First-principles data

Ba2SnTe3 (P-3m1) | PET-OMat-S (machine-learned potential) | c44 26.78 GPa | Hill-averaged Poisson ratio 0.267 | polycrystalline longitudinal elastic wave velocity vl 3.203 km/s | polycrystalline transverse sound velocity 1.805 km/s | θD from the mean sound velocity 173.8 K
Ga2AlIn2N5 (R3m) | PET-OMat-S (machine-learned potential) | c44 64.02 GPa | Hill-averaged Poisson ratio 0.271 | calculated Vickers hardness (empirical relation) 11.86 GPa | polycrystalline longitudinal elastic wave velocity vl 6.528 km/s | polycrystalline transverse sound velocity 3.662 km/s | θD from the mean sound velocity 513.2 K